First-principles data

Compound & Theory & Remark & Result \\
\hline
tetragonal WO$_{3}$ (001) deposited on orthorhombic Ag$_{2}$O$_{3}$ (010) & r2SCAN+rVV10 & - & ideal work of separation 0.646 J m-2; minimum interfacial distance 1.97 Å; interfacial dipole 0.182 eV \\
cubic AgCl (100) deposited on rhombohedral SnSb$_{2}$Te$_{4}$ (0001), fit 2 & r2SCAN+rVV10 & - & ideal work of separation 0.430 J m-2; minimum interfacial distance 2.95 Å; interfacial dipole 0.757 eV \\
tetragonal CoPt (001) deposited on tetragonal Pd$_{4}$S (100) & r2SCAN+rVV10 & - & ideal work of separation 4.33 J m-2; minimum interfacial distance 2.46 Å; work function difference (CoPt minus Pd$_{4}$S) -0.400 eV \\
P63/mmc MoSe2(0001) on P63/mmc BN(0001), fit 2 & r2SCAN+rVV10 & - & ideal work of separation 0.353 J m-2; minimum interfacial distance 3.46 Å; interfacial dipole 0.234 eV \\
tetragonal MgF$_{2}$ (100) deposited on β-K$_{2}$SO$_{4}$ (001) & r2SCAN+rVV10 & - & ideal work of separation 0.443 J m-2; minimum interfacial distance 2.06 Å; interfacial dipole 2.70 eV \\
P42/nmc ZrO2(001) on Fm-3m SrO(100) & r2SCAN+rVV10 & - & ideal work of separation 1.14 J m-2; minimum interfacial distance 2.61 Å; interfacial dipole 2.34 eV \\
P6/mmm LaCu2(0001) on I-4 Ni3P(110) & r2SCAN+rVV10 & - & ideal work of separation 2.71 J m-2; minimum interfacial distance 2.33 Å; work function difference (LaCu$_{2}$ minus Ni$_{3}$P) -0.551 eV \\
F-43m ZnTe(100) on Pbam PbZrO3(001) & r2SCAN+rVV10 & - & ideal work of separation 1.01 J m-2; minimum interfacial distance 1.92 Å; interfacial dipole 0.852 eV \\
orthorhombic VB (010) deposited on hexagonal WC (10$\bar{1}$0), fit 3 & r2SCAN+rVV10 & - & ideal work of separation 5.37 J m-2; minimum interfacial distance 1.79 Å; work function difference (VB minus WC) -1.66 eV \\
cubic PtP$_{2}$ (110) deposited on hexagonal MoSe$_{2}$ (0001), fit 2 & r2SCAN+rVV10 & - & ideal work of separation 0.356 J m-2; minimum interfacial distance 2.57 Å; interfacial dipole 0.457 eV \\
monoclinic Ba$_{2}$Bi$_{2}$O$_{5}$ (100) deposited on trigonal HfS$_{2}$ (0001) & r2SCAN+rVV10 & - & ideal work of separation 0.525 J m-2; minimum interfacial distance 2.00 Å; interfacial dipole -2.10 eV \\
tetragonal InGaP$_{2}$ (100) [zincblende (110)] deposited on orthorhombic RuP$_{2}$ (101) & r2SCAN+rVV10 & - & ideal work of separation 1.62 J m-2; minimum interfacial distance 2.19 Å; interfacial dipole -0.122 eV \\
cubic AlAs (110) deposited on cubic NaF (100) & r2SCAN+rVV10 & - & ideal work of separation 0.454 J m-2; minimum interfacial distance 1.79 Å; interfacial dipole 2.17 eV \\
cubic ScAl$_{3}$ (110) deposited on D03 Fe$_{3}$Si (110) & r2SCAN+rVV10 & - & ideal work of separation 3.30 J m-2; minimum interfacial distance 2.41 Å; work function difference (ScAl$_{3}$ minus Fe$_{3}$Si) -0.716 eV \\
tetragonal Mn$_{2}$Au (001) deposited on cubic CaTe (100) & r2SCAN+rVV10 & this method failed a lab check: work of separation & ideal work of separation 0.938 J m-2 \\
rock-salt LiF (100) deposited on monoclinic Gd$_{3}$BiO$_{3}$ (20$\bar{1}$), fit 2 & r2SCAN+rVV10 & - & ideal work of separation 0.358 J m-2; minimum interfacial distance 2.29 Å; interfacial dipole -3.23 eV \\